First-principles data

r²SCAN on HSE06 geometries predicts that N_C-v_Si in 3C-SiC in F-43m, cubic (3C polytype, charge -1, spin 1, about C3v symmetry, nucleus: C with 3 Si at 1.82 to 1.83 Å, with the most spin, mean of 3 alike) has a Voronoi atomic spin population ρ of 0.533 electrons.
r²SCAN on HSE06 geometries gives C_O-S_O in monoclinic HfO2 in P21/c, monoclinic (charge +1, spin 1/2, on the O site with 3 Hf at a mean 2.08 Å and the O site with 3 Hf at a mean 2.08 Å, about C1 symmetry, nucleus: Hf with 6 O at 2.04 to 2.29 Å and 1 S at 2.62 Å, 3.44 Å from the atom with the most spin) a Voronoi atomic spin population ρ of 0.043 electrons.